| formula | symmetry | case | theory | remark | result |
|---|---|---|---|---|---|
| Ca6AuZn5 | Cmmm, #65 | (0 1 0) face, 15.3 Å thick | BEEF-vdW | - | D(E) averaged from about 0.2 eV below to about 0.2 eV above E_F 0.793 states/eV per atom |
| TiSnTaSe6 | P3m1, #156 | - | vdW-DF3-opt1 | - | D(E) averaged from about 0.4 eV below to about 0.4 eV above E_F 0.355 states/eV per atom |
| Na2Lu2SO3 | C2, #5 | - | PET-OMAD-S+D3(BJ) (machine-learned potential) | doubtful: the cell's symmetry or starting geometry may have kept it from a lower structure | excess enthalpy over a mechanical mixture of I41/amd NaLuO2 and I41/amd NaLuS2 106.8 meV/atom |
| SrMnSb2 | P4/nmm, #129 | - | DFT-PBEsol | not the ground state; doubtful | spin polarization around the Fermi energy -11.95 % |